Computed values

formula	symmetry	system	method	WF [eV]	expt.
Ti5TaC4	C2/m	(001) surface plane, terminated by Ti over Ti and C	r²SCAN	3.40	-
Y2Sc2O	P4/mmm	(001) surface plane, terminated by Y2O over 2 Sc	r²SCAN	2.48	-
CuRhSnS4	Imma	(011) surface, ending in Cu over 4 S	r²SCAN	6.27	-
ordered ScSe0.5S0.5	R3m	(10-11) surface plane, terminated by S over Sc	r²SCAN	4.08	-
YCo2AsN	Cmcm	(001) surface, ending in half a plane of YAs over Co	r²SCAN	3.46	-
α-Zr	-	(10-11) surface plane, terminated by Zr over Zr	r²SCAN	3.81	Zr (P63/mmc): work function 4.05 eV (thermionic)
YCuAgIn	F-43m	(111) surface plane, terminated by a half-occupied layer of Cu over Y	r²SCAN	3.30	-
MgIn3	Pm-3m	(111) surface plane, terminated by MgIn3 over MgIn3	r²SCAN	3.88	-